According to r²SCAN, Fe4Ir [I4/m] (+1% uniaxial strain along [110]) has a magnetization M of 2.41 μB per atom. At the r²SCAN level, C3Si3Ti2W4 [P3m1] shows a ρab (phonon-limited, 300 K) of 70.56 μΩ·cm, a phonon-induced electrical resistivity in the c direction at 300 K of 1707 μΩ·cm, a λ of 0.817 and a conduction-electron mean free path at 300 K of 2.520 nm. According to PBEsol, BaMgO8S2 [R-3] (+1.2% biaxial strain in the (10-10) plane) has an average volume per atom of 12.8 A^3/atom. According to MACE-MPA-0 (machine-learned potential), Nb4VMo [P-3m1] (remark: without LO-TO splitting) has a highest Γ-point phonon frequency of 227 1/cm. At the B1WC level, C2CdMgN4 [R-3m] (1 + 1 superlattice) shows a calculated band gap of 4.20 eV. According to PBEsol, Au5InP [P4/mmm] (remark: without LO-TO splitting) has a highest Γ-point phonon frequency of 201 1/cm. According to mBEEF, CHfNZr [P-6m2] has a density of electronic states g(E) within roughly 0.2 eV on either side of the Fermi level of 0.237 states/eV per atom. According to r²SCAN, ScAlN2 [P-4m2] (-2% biaxial strain in the (001) plane) has an average volume per atom of 12.2 A^3/atom. At the PBEsol level, F6IRb [R-3m] (remark: doubtful: two programs disagree under PBEsol) shows an average volume per atom of 18.2 A^3/atom. At the r²SCAN level, MnO6Sn2Zn [R3] shows an E_f of -1.80 eV per atom. According to revTPSS, CsRb2Na3P2 [R-3m] has a calculated smallest valence-to-conduction band gap at the same k-point of 0.421 eV. According to PBEsol, Au3LiLu4 [P4/mmm] (on the lattice of Y4Au3Li) has a mean NN distance of 3.034 Å and an average distance from the Lu site to its 14 nearest neighbors of 3.308 Å.